Simulation summary

Bi4O4Se3 (space group Amm2)
functional: HSE06
computed band gap E_g: 1.2 eV

Zn2SnO4 (space group P4122), (103) surface
functional: r²SCAN+rVV10
remark: may be polar
surface energy per unit area: 1.6 J/m2